PET-OMAD-S+D3(BJ) (machine-learned potential) predicts that BiSn₂SbSe₄S in Cm, #8 has an atomic volume of 26.1 Å³ per atom. r2SCAN+SOC gives niobium replacing tantalum (Nb(Ta)) in Ta₄LaO₁₂ in Im3̄m, #229 (1 out of 8) a mean density of states in a window of roughly ±0.4 eV centred on EF of 0.379 states/eV per atom. r2SCAN gives MnGaAlO4 in Cmcm (remark: not the ground state) a lattice parameter along the a axis of 5.841 Å, a b-axis length of 8.868 Å and a c lattice constant of 6.063 Å. r2SCAN+rVV10 gives the (010) surface plane of MoW₂Nb₂ in Fmm2, #42 (t_film = 9.0 Å) a mean density of states in a window of roughly ±0.2 eV centred on EF of 0.718 states/eV per atom. PBEsol gives As substituting for Si in CeMo2CSi2 in P4/mmm (1 in 8) a mean density of states in a window of roughly ±0.4 eV centred on EF of 1.359 states/eV per atom. r2SCAN+rVV10 gives Os₂WCr₅S₈ in P1, #1 (remark: doubtful: it includes the strain energy of another functional's geometry) an enthalpy of formation of -0.38 eV/atom. r2SCAN predicts that hafnium replacing zirconium (Hf(Zr)) in FeMnZrP₂ in I4̄m2, #119 (1 out of 5) has a mean density of states in a window of roughly ±0.4 eV centred on EF of 0.526 states/eV per atom. LDA gives SnAg₂S₂Se in Cmc2₁, #36 (remark: doubtful: it includes the strain energy of another functional's geometry) an enthalpy of formation of -0.22 eV/atom. r2SCAN gives substitutional tungsten (W(Co)) in face-centered cubic Co (1 out of 27) a lattice parameter along the a axis of 3.531 Å, a mean distance between the dopant and its 12 nearest neighbours of 2.529 Å and a relative change in volume per atom of 1.632 %. MACE-MPA-0 (machine-learned potential) predicts that the (0001) surface plane of CuCo₄ in R3̄m, #166 (t_film = 10.1 Å) has a surface formation energy of 2.13 J m⁻². PBEsol gives a neutral Ga vacancy (site 2 of 2) in Zn3Ga2Se6 in R3 (44-atom cell, from the pure elements) a ΔEf of 4.12 eV. MACE-MPA-0 (machine-learned potential) gives Ti5Nb2 in C2/c an enthalpy of formation of 0.06 eV/atom. MACE-MPA-0 (machine-learned potential) predicts that aluminum replacing platinum (Al(Pt)) in fluorite-type Sn₂Pt (1 out of 8) has a ΔE_sub of 1.81 eV. PBEsol predicts that a (010) slab of Ni₅Ti (around 10 angstroms thick, outermost nickel swapped out for gold) has a calculated E_gap of 0.00 eV. r2SCAN+SOC gives the (001) surface plane of Mo₈WNb₃ in Immm, #71 (t_film = 14.2 Å) a calculated E_gap of 0.00 eV. r2SCAN predicts that the (001) surface plane of WNiO₄ in P2₁/c, #14 (t_film = 7.5 Å) (remark: doubtful: the cell's symmetry or starting geometry may have kept it from a lower structure) has an ionization potential of 6.82 eV.